When the point defect I_S in ordered GeSe0.75S0.25 (#2) (ordered alloy) is calculated with r2SCAN+rVV10, the Bader charge of the I atom in charge state +1 is -0.34 e.